Calculated properties

(101) face of α-cristobalite SiO₂ carrying 4.9 NH₂ per nm², etch step (*O)SiF3 + HF(g) + H2O(g) → *OH + H2O(g) + SiF4(g) (HF breaking the last Si-O back bond, with H2O as the proton's relay; once the site has reacted with 2 HF), periodic slab with a lateral area of 1.63 nm² by HSE06-D3(BJ)//r2SCAN+rVV10 (remark: not checked against measurements; a better way to the gas may need less; the surface is metastable, as it has a lower form) → desorption energy of both gaseous products 0.85 eV
OH-functionalized amorphous Ta₂O₅ at 4.7 OH/nm², etch step *Ta + *OH + HF(g) + H2O(g) → *Ta-F + H2O(g) + H2O(g) (HF turning OH into H2O, with H2O as the proton's relay), at a site with one Ta that starts bonded to O at 1.88, O at 1.89, O at 1.90, O at 1.91 and O at 2.05 Å, 1.27 nm² cell by rev-vdW-DF2//r2SCAN+rVV10 (remark: not checked against measurements; a better way to the gas may need less; one patch of a glass that a learned potential made; the surface is metastable, as it has a lower form) → desorption energy of both gaseous products 1.46 eV
β-phase Si₃N₄ (101̄0) surface functionalized with NH₂ at 4.5 groups/nm² and NH at 4.5 groups/nm², etch step (*N)3Si(NH2) + HF(g) + H2O(g) → (*N)3SiF + H2O(g) + NH3(g) (HF replacing NH2, with H2O as the proton's relay), periodic slab with a lateral area of 1.32 nm² by RPBE//r2SCAN+rVV10 (remark: not checked against measurements; a better way to the gas may need less) → desorption energy of both gaseous products 0.36 eV